{"formula": "ordered In0.5Ga0.5As0.5Sb0.5", "sg": "#17", "case": "neutral interstitial O, 32-atom supercell, referenced to the pure elements", "xc": "vdW-DF", "remark": "doubtful: it includes the strain energy of another functional's geometry", "formation energy E_f [eV]": -0.7}